DFT results

transition-state theory on ωB97M-V//PBE0-D3(BJ) gives the gas-phase reaction SiH3Ph → SiH2 + C6H6 (remark: not checked against measurements) a log10 k∞ (s⁻¹) at 200 °C of -17.9, a log10 k∞ (s⁻¹) at 300 °C of -12.4 and a log10 k∞ (s⁻¹) at 400 °C of -8.6.